bare (0001) face of Ru, one impact of a neutral 5 eV H atom, incident along the normal, on a line that passes 0.77 Å from Ru at the top and 1.30 Å from Ru 2.0 Å below the top, slab at 0 K / r2SCAN molecular dynamics (remark: not checked against measurements; the error in the total energy is over a tenth of the energy lost; one trajectory, not a mean; leaves out the loss to the electrons, which may be larger) / kinetic energy of the reflected hydrogen atom: 4.78 eV / fraction of incident energy retained by the reflected H: 95.6 %